formula; system; functional; remark; complex binding energy for Ca_Hf⁰ + N_O⁺⁵ → (Ca_Hf-N_O)⁺⁵ (positive if bound) [eV]
monoclinic HfO₂; Ca_Hf-N_O associate; DFT-HSE06; "the host may rearrange around Ca_Hf–N_O(+5); Ca_Hf–N_O(+5) may not be converged; the host may rearrange around Ca_Hf(0); N_O(+5) may not be converged"; 1.51